InPb2I5 (Fmmm), neutral iodine antisite on the lead site (I_Pb) (site 2 of 2), 32 atoms per supercell, pure elements as reference; r2SCAN (remark: doubtful: the cell's symmetry or starting geometry may have kept it from a lower structure); defect formation enthalpy ΔH_f 3.3 eV
MgIr2O6 (P42/mnm); PBEsol; wavenumber of the lowest-lying optical phonon at the Brillouin zone centre (negative if imaginary) 103.3 cm⁻¹
monoclinic Gd2O3 (C2/m), Ce substituting for Gd (site 2 of 3), 1 in 12; r2SCAN; net spin magnetic moment per cell 78 μB; highest spin moment of any atom 6.757 μB
TiTa5W6 (Immm); MACE-MPA-0 (machine-learned potential); cell volume per atom 17 Å³/atom
ordered Zr0.5Ti0.5O2(110) slab (I41md), slab thickness = 9.4 Å; BLYP; ionisation energy 7.3 eV
LaAg5 (F-43m), neutral silver antisite on the lanthanum site (Ag_La), 24-atom simulation cell; HSE06; electronic density of states near the Fermi level (within about 0.4 eV) 0.373 states/eV per atom
Mg3Cd3S2Se4 (P3m1), mercury on the cadmium site (Hg_Cd) (next to 3 S and 1 Se), 1 out of 12; vdW-DF-C09 (remark: doubtful: it includes the strain energy of another functional's geometry); substitution energy 0.6 eV
BaCoS2O8 (C2/m); PBEsol; highest spin moment of any atom 2.578 μB
Cr5B2Ge (I4/mcm), neutral interstitial carbon atom (C_i), 32-atom simulation cell; r2SCAN; electronic density of states near the Fermi level (within about 0.4 eV) 0.900 states/eV per atom
AlB2-type YB2; PBEsol; elastic constant C33 350.3 GPa; elastic constant C44 171.8 GPa; Poisson's ratio (Voigt–Reuss–Hill average) 0.146; polycrystalline longitudinal sound velocity 8.640 km/s; isotropic aggregate V_S 5.561 km/s; Debye temperature Θ_D from the average sound velocity 797.9 K
Nb2WVS8 (Pmm2); r2SCAN+D3(BJ); cell volume per atom 19 Å³/atom
corundum-type In2O3 (R-3c), P substituting for O, 1 in 18; r2SCAN+D3(BJ); net spin magnetic moment per cell 1.001 μB; highest spin moment of any atom 0.516 μB